compound & space group & theory & reflectivity at 450 nm [%] & reflectivity at 550 nm [%] & reflectivity at 633 nm [%] & reflectivity at 650 nm [%] \\
\hline
LaPd2Cu3 & P6/mmm & DFT-r2SCAN & 53 & 58 & 57 & 58 \\
Y$_2$AlSnC & P4/mmm & DFT-r2SCAN & 49 & 49 & 52 & 52 \\
Dy$_4$Ni$_{13}$C$_4$ & Cmmm & DFT-r2SCAN & 49 & 51 & 55 & 54 \\
La$_3$Ag$_2$Zn$_7$ & R-3m & DFT-r2SCAN & 63 & 63 & 61 & 61 \\
Ca2Cu7Zn3 & P2/m & DFT-r2SCAN & 57 & 75 & 83 & 84 \\
BaAg$_9$In$_2$ & R-3m & DFT-r2SCAN & 64 & 70 & 78 & 78 \\
Zr$_6$IrPd$_5$ & Immm & DFT-r2SCAN & 34 & 54 & 65 & 66 \\
BaZnAs & C2/m & r²SCAN+rVV10 & 39 & 37 & 35 & 35 \\
Y$_3$Mg$_3$Rh$_2$Al & P-62m & DFT-r2SCAN & 61 & 59 & 60 & 60 \\
ZrPtGa & P-62m & DFT-r2SCAN & 49 & 58 & 53 & 52 \\
TiNb$_3$Ga$_4$ & Pmn2$_1$ & DFT-r2SCAN & 51 & 54 & 56 & 56 \\
Y$_2$CrZnAs$_2$O$_2$ & P-4m2 & DFT-r2SCAN & 34 & 29 & 25 & 24 \\
Hf$_2$ZnSi$_2$ & C2/m & DFT-r2SCAN & 49 & 51 & 52 & 52 \\
La4Pd & I4/m & DFT-r2SCAN & 57 & 64 & 65 & 65 \\
Th4Si3S & I4/mmm & DFT-r2SCAN & 43 & 42 & 44 & 44 \\
LaPdGe & P-6m2 & DFT-r2SCAN & 43 & 39 & 46 & 50 \\
YCo$_2$Sb$_2$ & P4/nmm & DFT-r2SCAN & 42 & 42 & 46 & 46 \\
Ti$_4$RhIr$_2$ & R-3m & DFT-r2SCAN & 50 & 47 & 51 & 51 \\
CaLaNi$_6$Pd$_2$B$_2$ & P6/mmm & DFT-r2SCAN & 49 & 53 & 55 & 54 \\
La$_2$Rh$_3$GaGe$_4$ & P-4m2 & DFT-r2SCAN & 44 & 46 & 51 & 53 \\
La3Mg2Ni4 & C2/m & DFT-r2SCAN & 55 & 56 & 58 & 58 \\
HfNi$_5$ & P6/mmm & DFT-r2SCAN & 59 & 63 & 64 & 65 \\
Ni$_3$Pd$_2$In$_8$ & Cmmm & DFT-r2SCAN & 57 & 51 & 49 & 50 \\
Ba$_2$Zn$_3$Si & Fmmm & DFT-r2SCAN & 37 & 51 & 54 & 54 \\
Y$_2$NiCu$_4$Ga$_3$ & P-4m2 & DFT-r2SCAN & 46 & 64 & 70 & 70 \\
Ti3Pt & Pm-3n & DFT-r2SCAN & 51 & 63 & 67 & 67 \\
MgIrZnSi & P-6m2 & DFT-r2SCAN & 44 & 48 & 45 & 45 \\
LaNiZn$_{11}$ & C2/m & DFT-r2SCAN & 66 & 66 & 64 & 63 \\
YSc3Al8 & R3m & DFT-r2SCAN & 55 & 64 & 64 & 62 \\
La$_2$Mg$_4$NiIr & Amm2 & DFT-r2SCAN & 54 & 56 & 56 & 55 \\
Y$_2$Zn$_6$Al & C2/m & DFT-r2SCAN & 54 & 56 & 57 & 57 \\
TiNiAl & P-62m & DFT-r2SCAN & 54 & 58 & 59 & 59 \\